Simulation summary

Calculations on an In atom (bonded to 5 O and 1 H; to 6 O without the defect; 2.20 Å from the defect) at an O vacancy holding one H (charge -1; as H on metal; the missing O was bonded to 2 In, 1 Ga and 1 Zn; nearest metals Zn at 1.8 Å, Ga at 2.0 Å, In at 2.2 Å, In at 2.6 Å and In at 3.3 Å) in amorphous oxide with a metal composition of In:Ga:Zn = 3:2:1 with HSE06 on r2SCAN geometries (remark: such values missed their lab check, which had only other elements; a learned potential made the glass; it may ionize in a larger cell; metals trap two of the electrons, and in HSE06 such forms are almost never as stable as charge +1; includes a lasting rearrangement of the glass) yield a ¹¹⁵In NMR quadrupolar coupling parameter C_Q of 260 MHz. Calculations on an In atom (bonded to 5 O at 2.04 to 2.24 Å) in a-InZnO (In:Zn = 2:1) (undefected host, quenched structure no. 4) with r2SCAN with semicore states (remark: such values missed their lab check, which had only other elements; a learned potential made the glass; the sign means little, as η is near 1) yield a ¹¹⁵In NMR quadrupolar coupling parameter C_Q of 251 MHz. With r²SCAN, we obtain for an In atom (bonded to 5 O; 3.93 Å from the defect) at an O vacancy (charge +2; the missing O was bonded to 2 Ga and 1 Zn; nearest metals Ga at 2.3 Å, Zn at 2.4 Å, Ga at 2.6 Å, Ga at 3.5 Å and Ga at 3.6 Å) in amorphous oxide with a metal composition of In:Ga:Zn = 1:4:1 (remark: such values missed their lab check, which had only other elements; a learned potential made the glass) a ¹¹⁵In NMR quadrupolar coupling parameter C_Q of -218 MHz and an asymmetry η_Q of the quadrupole coupling tensor of 0.44. With LAK on r2SCAN geometries, we obtain for an In atom (bonded to 6 O at 2.10 to 2.39 Å) in amorphous oxide with a metal composition of In:Ga:Zn = 1:2:1 (undefected host, quenched structure no. 8) (remark: such values missed their lab check, which had only other elements; a learned potential made the glass) a ¹¹⁵In NMR quadrupolar coupling parameter C_Q of -116 MHz. With HSE06 on r2SCAN geometries, we obtain for an In atom (bonded to 6 O; 2.41 Å from the defect) at an O vacancy holding one H (charge -1; as H on metal; the missing O was bonded to 3 In and 1 Ga; nearest metals Ga at 2.0 Å, In at 2.3 Å, In at 2.3 Å, In at 2.4 Å and Ga at 2.8 Å) in amorphous oxide with a metal composition of In:Ga:Zn = 2:3:1 (remark: such values missed their lab check, which had only other elements; a learned potential made the glass; it may ionize in a larger cell; metals trap two of the electrons, and in HSE06 such forms are almost never as stable as charge +1; includes a lasting rearrangement of the glass) a ¹¹⁵In NMR quadrupolar coupling parameter C_Q of 271 MHz. With HSE06 on r2SCAN geometries, we obtain for an In atom (bonded to 5 O and 1 H; to 5 O without the defect; 1.99 Å from the defect) at an O vacancy holding one H (charge -1; as H on metal; the missing O was bonded to 3 In and 1 Zn; nearest metals In at 2.1 Å, In at 2.1 Å, Zn at 2.2 Å, In at 2.6 Å and Zn at 3.7 Å) in amorphous oxide with a metal composition of In:Ga:Zn = 10:1:1 (remark: such values missed their lab check, which had only other elements; a learned potential made the glass; it may ionize in a larger cell; metals trap two of the electrons, and in HSE06 such forms are almost never as stable as charge +1) a ¹¹⁵In NMR quadrupolar coupling parameter C_Q of -324 MHz. With LAK on r2SCAN geometries, we obtain for an In atom (bonded to 5 O; 2.77 Å from the defect) at interstitial H (charge -1; as a hydroxyl; nearest metals In at 2.5 Å, In at 2.6 Å, In at 2.8 Å, In at 3.0 Å and In at 3.3 Å) in a-InGaO (In:Ga = 3:1) (remark: such values missed their lab check, which had only other elements; a learned potential made the glass; it may ionize in a larger cell; metals trap two of the electrons, and in HSE06 such forms are almost never as stable as charge +1) a ¹¹⁵In NMR quadrupolar coupling parameter C_Q of -250 MHz. With r2SCAN with semicore states, we obtain for an In atom (bonded to 5 O at 2.09 to 2.35 Å) in a-InZnO (In:Zn = 1:1) (undefected host, quenched structure no. 6) (remark: such values missed their lab check, which had only other elements; a learned potential made the glass) a ¹¹⁵In NMR quadrupolar coupling parameter C_Q of -147 MHz.